First-principles data

Compound, Symmetry, System, experiment, Theory, Result
In2ZrBr6, Fm-3m, -, -, HSE06 hybrid DFT, calculated least direct gap 3.54 eV
W4Co2Ni3Be3, Amm2, -, -, r2SCAN meta-GGA, bulk modulus 258 GPa
Ni2CoCl6, P-31m, -, -, GGA-PBE, calculated least direct gap 0.63 eV
TlPb2SbTe4, Cmmm, -, -, r2SCAN meta-GGA, calculated band gap 0.45 eV
LiYCu2O4, I41/a, -, -, r2SCAN meta-GGA, density 5.55 g/cm³; cohesive energy 4.68 eV/atom
Na6Ag4Hg2S7, Imm2, -, -, "the learned potential PET-MAD, at its own relaxed structure and not DFT's", "volume in a learned potential, at its own relaxed structure 22.39 Å³ per atom; formation energy in a learned potential, at its own relaxed structures -0.709 eV per atom; energy above rivals in a learned potential, at its own relaxed structures 46 meV per atom"
LuPtAs, P63/mmc, -, -, r2SCAN meta-GGA, shear modulus 36 GPa; Young's modulus 100 GPa
RbF, Pm-3m, -, "RbF (NaCl structure, Fm-3m): cohesive energy 3.54 eV per atom; RbF (rock salt, Fm-3m): density 3.843 g/cm³ (polycrystal)", r2SCAN meta-GGA, density 4.51 g/cm³; energy above competing phases 52 meV/atom; cohesive energy 3.63 eV/atom
Cs2RbBr3, P4/mmm, -, -, an optimally tuned hybrid with spin-orbit coupling, calculated band gap 7.45 eV
Cs2AgSb, Cmcm, nonmagnetic calculation, -, r2SCAN meta-GGA, calculated band gap 1.45 eV
KCON, R-3c, -, -, r2SCAN+rVV10, density 2.45 g/cm³; energy above competing phases -58 meV/atom; cohesive energy 5.25 eV/atom
Ta5Co3, I4/mcm, -, -, GGA-PBE, magnetic moment 0.00 μB per atom
LaMn2Ge2, I4/mmm, -, -, r2SCAN meta-GGA, shear modulus 54 GPa; Young's modulus 132 GPa
Ba2InBSe5, Pmc21, -, -, HSE06 hybrid DFT, calculated band gap 2.41 eV
Na2IrH7, Cmcm, -, -, r2SCAN meta-GGA, formation energy -0.37 eV per atom
CsFeCrF7, P2_1, -, -, r2SCAN+U, density 4.13 g/cm³; energy above competing phases 11 meV/atom